{"formula": "TiB2", "sg": "P6/mmm", "case": "dissolved In, rich limits set by the pure elements or spontaneous vacancies, ignoring other compounds", "xc": "DFT-r2SCAN", "remark": "this method missed its lab check; may not be converged with the cell's size; this route is in doubt", "equilibrium activation energy Q for diffusion via Ti vacancies in the Ti-rich limit, measured from its lowest-energy site [eV]": 10.66, "activation energy for Ti-vacancy-mediated diffusion at equilibrium under B-rich conditions, referenced to the most stable site [eV]": 7.29}
{"formula": "TiSi2", "sg": "#63", "case": "Re in solid solution, Δμi ≤ 0 and vacancy E_f ≥ 0 as the only bounds on the rich limits, no limits from other compounds", "xc": "RPBE on r2SCAN geometries", "remark": "the same calculation in r2SCAN missed its lab check; this route is in doubt", "equilibrium activation energy Q for diffusion via Ti vacancies in the Ti-rich limit, measured from its lowest-energy site [eV]": 8.11, "activation energy for Ti-vacancy-mediated diffusion at equilibrium under Si-rich conditions, referenced to the most stable site [eV]": 5.15}
{"formula": "TiSi", "sg": "#62", "case": "Hf in solid solution, Δμi ≤ 0 and vacancy E_f ≥ 0 as the only bounds on the rich limits, no limits from other compounds", "xc": "DFT-r2SCAN", "remark": "this method missed its lab check", "equilibrium activation energy Q for diffusion via Ti vacancies in the Ti-rich limit, measured from its lowest-energy site [eV]": 6.88, "activation energy for Ti-vacancy-mediated diffusion at equilibrium under Si-rich conditions, referenced to the most stable site [eV]": 5.27}
{"formula": "Ti2N", "sg": "#136", "case": "V in solid solution, Δμi ≤ 0 and vacancy E_f ≥ 0 as the only bounds on the rich limits, no limits from other compounds", "xc": "RPBE on r2SCAN geometries", "remark": "the same calculation in r2SCAN missed its lab check", "equilibrium activation energy Q for diffusion via Ti vacancies in the Ti-rich limit, measured from its lowest-energy site [eV]": 6.01, "activation energy for Ti-vacancy-mediated diffusion at equilibrium under N-rich conditions, referenced to the most stable site [eV]": 4.23}
{"formula": "TiN", "sg": "Fm-3m", "case": "dissolved Ir, rich limits set by the pure elements or spontaneous vacancies, ignoring other compounds", "xc": "DFT-r2SCAN", "remark": "this method missed its lab check", "equilibrium activation energy Q for diffusion via Ti vacancies in the Ti-rich limit, measured from its lowest-energy site [eV]": 6.60, "activation energy for N-vacancy-mediated diffusion at equilibrium under Ti-rich conditions, referenced to the most stable site [eV]": 3.18, "activation energy for Ti-vacancy-mediated diffusion at equilibrium under N-rich conditions, referenced to the most stable site [eV]": 3.42, "equilibrium activation energy Q for diffusion via N vacancies in the N-rich limit, measured from its lowest-energy site [eV]": 8.86}